Computed values

## TiTa2NbC4 in P4mm, Sc substituting for Ta (site 1 of 2), 1 in 8
HSE06 results
electronic density of states near the Fermi level (within about 0.4 eV): 0.239 states/eV per atom

## ordered PtSSe0.5Te0.5 in P3m1, neutral H_i, 36-atom cell
vdW-DF3-opt1 results
electronic density of states near the Fermi level (within about 0.4 eV): 0.270 states/eV per atom